Calculated properties

Compound  System  Functional  Remark  Transition level above valence band of In0.5Ga0.5As (-2/-3) [eV]
vacancy on the Ga site near the interface of Al2O3 and As-terminated In0.5Ga0.5As (001)  IF 1, upper As-terminated (001) In0.5Ga0.5As face against Al2O3, depth 8.3 Å in In0.5Ga0.5As, NN: 4 As  TASK  one site in one model; a metastable level in HSE06; not converged with the cell's size; the same calculation in HSE06 missed its lab check  0.46